DFT results

Q: What does PBEsol on HSE06 geometries give for a Nb-on-Zr substitution next to a Ga-on-Zr substitution in monoclinic zirconium dioxide (space group P2$_1$/c, No. 14) (charge -1, spin 1/2, about C1 symmetry, nucleus: O with 1 Nb at 2.00 Å and 2 Zr at 2.10 to 2.14 Å, 2.0 Å from the atom with the most spin) (remark: the sign means little, as η is near 1)?
A: The quadrupole coupling eQVzz/h of ¹⁷O is -1.23 MHz.

Q: What does PBEsol give for the 16-formula-unit anatase TiO$_2$ cell containing 1 Gd_Ti and 1 F_O (lowest arrangement found, stress-free) (remark: the same calculation in r2SCAN+rVV10 missed its lab check; the rutile cell can't hold a distortion that may lower it; these methods wrongly put other TiO2 phases below rutile)?
A: The energy relative to the rutile phase is -67.0 meV per formula unit.

Q: What does r2SCAN-D4//ωB97X-D3(BJ) give for the gas-phase dissociative ionization e⁻ + BCl2(NMe2) → BCl2 + NMe2⁺ (rearranged) + 2 e⁻ (remark: not checked against measurements)?
A: The thermochemical threshold energy at 0 K is 10.95 eV.

Task: estimate the HSE06 on r2SCAN+rVV10 geometries result for Ce-alloyed polar Pca2₁ ZrO$_2$ with Ce on 12.5% of cation sites ((001) film at +2% biaxial strain, one quasi-random Zr28Ce4O64 cell, lowest unconstrained path found for polarization reversal in 32 formula units) (remark: not checked against measurements; the path passes a structure below both polar states).
Answer: switching barrier 3.6 meV per formula unit

Q: What does PBEsol give for antipolar orthorhombic Pbca Hf$_{0.5}$Zr$_{0.5}$O$_2$ with a scandium cation fraction of 12.5% and a compensating oxygen-vacancy concentration of 3.12% of O sites (clamped to the polar phase's (111) plane at 0% biaxial strain, in its own lowest orientation, one quasi-random Hf14Zr14Sc4O62 cell) (remark: not checked against measurements)?
A: The shortest edge of the pseudocubic cell is 5.013 Å, the middle edge of the pseudocubic cell is 5.083 Å and the longest edge of the pseudocubic cell is 5.207 Å.

Q: What does r²SCAN give for Mg segregated at the Σ5 (310)[001] symmetric tilt grain boundary in bcc W (substituting on the most compressed W site, one solute atom per 0.79 nm²) (remark: this method missed its lab check)?
A: The segregation energy from a substitutional site in bulk W (negative if bound) is 0.17 eV.

Task: estimate the LAK ΔSCF on r2SCAN geometries result for an O atom (of a hydroxyl; neighbours Ga at 1.95 Å (which has 4 O), Zn at 2.23 Å (5 O), In at 2.42 Å (5 O); H at 0.984 Å; 0.98 Å from the defect) at an O vacancy holding two H (charge +2; as one H on metal and a hydroxyl; the missing O was bonded to 1 In, 1 Ga and 1 Zn; nearest metals Ga at 2.0 Å, In at 2.2 Å, Zn at 2.2 Å, Ga at 3.2 Å and Ga at 3.8 Å) in a-InGaZnO (In:Ga:Zn = 1:4:1) (remark: a learned potential made the glass; without the cell's charged background, about 0.2 eV higher per unit of positive charge).
Answer: core-level O 1s binding-energy shift (relative to its element's mean in the defect-free film) 1.58 eV

Q: What does DD-PBE0 on HSE06 geometries give for a S-on-O substitution next to a Nb-on-Hf substitution in monoclinic hafnia (charge -1, spin 1, on the O site with 3 Hf at a mean 2.08 Å, about C1 symmetry, nucleus: Nb with 6 O at 2.16 to 2.25 Å and 1 S at 2.34 Å, part of the defect and with the most spin) (remark: transition-metal guests' couplings missed their lab check; much of the isotropic part may be the PAW potential's error; the PAW potential put a test molecule's isotropic part far off; the orbital term is left out, and may be large)?
A: The isotropic ⁹³Nb hyperfine coupling a is -219 MHz.

Q: What does r2SCAN with HSE06 band edges + a hydrogenic model with r2SCAN's band mass give for a Sc-on-Cd substitution in zinc blende cadmium sulphide (space group F$\bar{4}$3m, No. 216) (in the growth that favours it most, with chemical potentials relative to the elements of -3.16 eV for Sc and 0 eV for Cd) (remark: not checked against measurements)?
A: The formation energy with Fermi level at valence band top (charge 0) is 1.01 eV.

Task: estimate the HSE06 result for a F-on-O substitution next to an Al-on-Ti substitution in rutile (titanium dioxide) (charge +1, spin 1/2, about C1 symmetry, nucleus: Ti with 6 O at 1.86 to 2.16 Å, 2.16 Å from the atom with the most spin).
Answer: isotropic ⁴⁷Ti hyperfine coupling a 2.89 MHz, axial ⁴⁷Ti hyperfine coupling b (A∥ = a + 2b) -0.15 MHz, quadrupole coupling eQVzz/h of ⁴⁷Ti -20.7 MHz, field-gradient asymmetry η 0.74, net spin on the atom (in its Voronoi cell) -0.019 electrons and net s spin on the atom (in its PAW sphere) -0.001 electrons

Q: What does HSE06 give for a Cd-on-In substitution next to a Cd-on-In substitution in zinc blende indium phosphide (charge -1, spin 1/2, about C2v symmetry, nucleus: P with 4 In at 2.56 to 2.57 Å, 8.34 Å from the atom with the most spin, mean of 2 alike) (remark: probably depends on the cell's size; the isotropic part lacks core polarization)?
A: The isotropic ³¹P hyperfine coupling a is 7.61 MHz and the axial ³¹P hyperfine coupling b (A∥ = a + 2b) is 10.4 MHz.

Task: estimate the r2SCAN+rVV10 result for antipolar orthorhombic Pbca HfO$_2$ with an yttrium cation fraction of 6.25% and a compensating oxygen-vacancy concentration of 1.56% of O sites (clamped to the polar phase's (001) plane at +2% biaxial strain, in its own lowest orientation, one quasi-random Hf30Y2O63 cell).
Answer: effective coordination number of Y 6.9, mean bond length of Y 2.302 Å, effective coordination number of Hf 6.6, mean bond length of Hf 2.140 Å, effective coordination number of O 3.4 and mean bond length of O 2.145 Å